DFT results

elemental tin (No. 96) by PBE+D3 → energy difference ΔE relative to the diamond-type (A4) structure 53.69 meV/atom